DFT results

CH3NC(CH3)O adsorbed on Ru(10-11) was studied in rev-vdW-DF2, where its smallest bond length between N of the adsorbate and Ru of the surface equals 2.10 Å, its smallest bond length between C of the adsorbate and Ru of the surface equals 2.32 Å, its smallest bond length between O of the adsorbate and Ru of the surface equals 2.10 Å, its maximum C-N bond length within the adsorbate equals 1.47 Å, its d(C–C) in the adsorbate equals 1.51 Å and its length of the C–O bond in the adsorbed state equals 1.36 Å.